Calculated properties

CH$_{3}$CH(CH$_{3}$)OH(a) → CH$_{3}$C(CH$_{3}$)OH(a) + H(a) on Ru(0001) precovered with 0.6 p-cymene/nm², 1.59 nm² cell, cymene: p-cymene; RPBE//rev-vdW-DF2 (remark: the reactant is unbound in this method, so this means little); activation energy from the adsorbed reactant 1.18 eV